Calculated properties

an O vacancy with added S near the interface of amorphous HfO2 on amorphous In3GaZn2O8, 0.1 Å into the amorphous HfO2 from interface 1 by TASK (remark: one site in one model; a metastable level in HSE06; the glass itself may hold the carrier; the defect moves or rebonds away from this site; includes a wider rearrangement of the stack; the same calculation in HSE06 missed its lab check) → (+6/+5) charge transition level above the VBM of amorphous In3GaZn2O8 1.32 eV
N-covered Al(100) at a coverage of 3.1 N atoms/nm², starting from the clean surface, 1.27 nm² supercell by r²SCAN+rVV10 (remark: a rebuilt layer, which a real surface needn't reach; from a provisional projection) → mean ICOHP per N–Al bond for added N coordinated to 4 Al and lying more than 0.6 Å below at least one of them -5.12 eV, average ICOBI(N–Al) (added N bound to 4 Al, one or more of which sit over 0.6 Å above it) 0.59
the reaction Cu(CF3C(O)CC(CF3)O)(vtms)* → Cu(vtms)* + CF3C(O)CC(CF3)O* on Al/Cu-terminated θ-CuAl2(101), vtms: vinyltrimethylsilane, SiC5H12 by harmonic transition-state theory on rev-vdW-DF2 (remark: this method missed its lab check on barriers; a bond is so stretched that an adsorbate may be little more than its pieces; the saddle has no imaginary mode on a rigid slab) → log10 of the forward rate constant in s⁻¹ at 200 °C 11.8, log10 of the forward rate constant in s⁻¹ at 300 °C 11.8, log10 of the forward rate constant in s⁻¹ at 400 °C 11.9
clean Cu(100) surface after addition of 7.9 Cl/nm², recoil ejection of Cu from the surface, outward normal kick, Cu site with 8 Cu-Cu and 2 Cu-Cl bonds to the surface, 1.66 Å down from the uppermost atom, 1.01 nm² surface cell at 0 K by RPBE on r²SCAN geometries (remark: the same calculation in r2SCAN missed its lab check on differences between elements' cohesive energies) → neutral Cu removal energy at frozen geometry 3.01 eV
an O vacancy with added 2 H near the interface of Al2O3 on GaN(0001), 0.8 Å into the amorphous Al2O3 from interface 1, the Ga face, (0001), of GaN against Al2O3 by DFT-HSE06 (remark: one site in one model; the passivant doesn't stay bonded at the defect) → M_tot (spin) for charge state +3 1 μB, largest Hirshfeld-projected spin on any one atom, an Ga atom, charge state +3 0.39 μB
reaction RhF6* → RhF5* + F* on Si-terminated MnP-type RhSi(011) (axes b < a < c) precovered with 3.8 N(CH3)2 per nm², supercell area of 1.58 nm² by harmonic transition-state theory on optB88-vdW//rev-vdW-DF2 (remark: the same calculation in rev-vdW-DF2 missed its lab check on clean surfaces' barriers; the layer rearranges into a higher form than its reference, and a lower one may exist; may be too fast, as any rise to the separated fragments isn't counted) → log10 of the forward rate constant in s⁻¹ at 200 °C 10.8, log10 of the forward rate constant in s⁻¹ at 300 °C 11.2, log10 of the forward rate constant in s⁻¹ at 400 °C 11.4
clean (110) surface of molybdenum, band of the in-plane vibration of H bonded to three Mo (the lower in wavenumber of 2 such; one mode per cell) at the reacting site after the step C5H5* → C5H4* + H* (earlier: Cp is adsorbed alone), 1.1 nm² surface cell by rev-vdW-DF2 (remark: not checked against measurements; the product may have lower forms) → infrared intensity per cell for polarization perpendicular to the surface 0.2 km/mol
Ge(100)-(2×1), with one H on each dimer atom, etch step (*Ge)2(*GeH)Ge• + COF2(g) → (*Ge)2(*GeH)GeF + COF(g) (the dangling bond taking F from COF2), 1.28 nm² cell by HSE06-D3(BJ)//r²SCAN+rVV10 (remark: not checked against measurements) → energy of adsorption before reaction (negative = favourable) -0.23 eV, overall reaction energy (isolated reactants to isolated products) 0.57 eV, final-state energy relative to the separated reactants (products still adsorbed) 0.30 eV, E_des of the gaseous product 0.27 eV